DFT results

Q: What does PBEsol (partly with r²SCAN force constants) + T-matrix give for Au_Mg in MgO (charge +1, 2 unpaired electrons) (remark: not checked against measurements; the defect's scattering is probably a little low; a charged defect's resonance can depend on the cell's size; leaves out scattering by the defect's spin or reorientation)?
A: The lowest resonant phonon-scattering frequency (sharp or broad, from the scattering phase shifts) is 3.6 THz.

Task: estimate the r²SCAN + T-matrix result for Ce_Zn in GaInO₄Zn in R3m (ordered model, charge +2) (remark: not checked against measurements; the defect's scattering is probably a little low; a charged defect's resonance can depend on the cell's size; the real, disordered material conducts heat much less well).
Answer: lowest resonant phonon-scattering frequency (sharp or broad, from the scattering phase shifts) 1.8 THz